At the Hartree-Fock level, monoclinic Ca2SrWO6 (space group #12) shows a frequency of the lowest Γ-point optical mode (negative values denote imaginary frequencies) of 71.68 cm⁻¹.
According to RPA@r2SCAN, cubic MoNi2 (space group #227) has a heat of formation of 0.0 eV per atom.
At the r2SCANh level, tetragonal BaSnN2 (space group #129) shows an atomic volume of 18 A^3/atom.
According to HSE06, tetragonal Fr2AsOCl4F (space group #107) (uniaxial strain ∥ [001]: -1.6%) (remark: without LO-TO splitting) has a highest optical phonon frequency at Γ of 871 cm⁻¹.
At the HSE06 level, blue gold (AuIn2) ((110) in-plane biaxial strain of -0.5%) shows a density of states within about 0.2 eV of the Fermi energy of 0.304 states/eV per atom, a ⟨v_F⟩ of 13.77 10⁵ m/s, a strain energy of 0.318 meV atom⁻¹ and a mean biaxial stress (tension positive) of -0.546 GPa.
According to PBEsol, monoclinic Al4N3P (space group #6) ((001) in-plane biaxial strain of +3%) has a strain energy of 19.30 meV atom⁻¹ and a mean biaxial stress (tension positive) of 8.027 GPa.
According to r2SCAN, NiCuTe (space group F-43m) has an a-axis length of 5.825 Å, a calculated density of 8.394 g cm⁻³, a mean NN distance of 2.522 Å, a shortest Ni–X distance (X in the first shell) of 2.522 Å and a maximum first-shell bond length around nickel of 2.522 Å.
At the HSE06+D3 level, BiNO2F6 (space group Cmmm) (at 6 GPa) shows a computed E_g^dir of 5.272 eV.
According to PBEsol, monoclinic Zr8AgAuIn2 (space group #12) ((001) in-plane biaxial strain of +2%) has an atomic volume of 21 A^3/atom.
According to HSE06, Ti2Se3 (space group R-3c) (-0.5% biaxial strain in the (0001) plane) has an atomic volume of 21 A^3/atom.
At the r2SCAN level, tetragonal Zn2SSe (space group #122) ((110) in-plane biaxial strain of +1%) (remark: without LO-TO splitting) shows a highest optical phonon frequency at Γ of 306 cm⁻¹.
According to r2SCAN, tetragonal HfTaAg (space group #129) has a heat of formation of 0.0 eV per atom.
According to HSE06+D3(BJ), triclinic C4F12P2 (space group #2) (at p = 0.5 GPa) (remark: without LO-TO splitting) has a highest optical phonon frequency at Γ of 1235 cm⁻¹.
According to PBEsol, SrAl (space group I4/mmm) has an ab-plane electron-phonon resistivity at 300 K of 138.1 micro-ohm cm, a c-axis ρ_e-ph at 300 K of 43.24 micro-ohm cm, an EPC constant λ of 0.607 and an average distance an electron travels between collisions at 300 K of 2.949 nm.
According to r2SCAN, NaCaLaBr6 (space group P3) (-2.25% biaxial strain in the (11-20) plane) has an atomic volume of 28 A^3/atom.
According to r2SCAN, chalcopyrite AgInS2 (space group I-42d) (+2% uniaxial strain along [100], other dimensions held) has a strain energy of 2.137 meV atom⁻¹ and a σ (uniaxial, tension positive) of 1.378 GPa.
According to HSE06, monoclinic PbMg2CdZn2Se6 (space group #8) has an atomic volume of 27 A^3/atom.
According to PBEsol, chalcostibite CuSbS2 (space group Pnma) (-2.4% biaxial strain in the (001) plane) has a frequency of the lowest Γ-point optical mode (negative values denote imaginary frequencies) of 29.61 cm⁻¹.
According to r2SCAN+rVV10, orthorhombic Cr2Ni (space group #69) (using the Nb2Ni cell parameters) has a density of states within about 0.2 eV of the Fermi energy of 1.415 states/eV per atom and a ⟨v_F⟩ of 2.095 10⁵ m/s.
At the PBEsol level, trigonal CsLiNiF6 (space group #149) shows a shear modulus (VRH average) of 11.98 GPa, an E_VRH of 31.28 GPa, an elastic constant C11 of 41.88 GPa, an elastic constant C12 of 17.42 GPa and an elastic constant C13 of 17.73 GPa.
According to PBEsol, tetragonal Cu2InBSe4 (space group #82) has a bulk modulus of 78 GPa.
According to MACE-MPA-0 (machine-learned potential), Pd2Ag3 (space group C2/m) has a shear modulus (VRH average) of 38.26 GPa, an E_VRH of 102.7 GPa, a polycrystalline Poisson's ratio ν (Hill average) of 0.343, a longitudinal sound velocity v_l (polycrystalline) of 3.885 km/s, a transverse sound velocity v_t of the polycrystalline aggregate of 1.901 km/s and an elastic Debye temperature θ_D of 248.1 K.
According to PET-OMat-S (machine-learned potential), Cu6SnWSe4S4 (space group Imm2) (+0.8% biaxial strain in the (010) plane) has a strain energy of 0.756 meV atom⁻¹ and a mean biaxial stress (tension positive) of 0.692 GPa.
At the r2SCANh level, orthorhombic GeS2 (space group #58) shows a computed E_g^dir of 1.315 eV.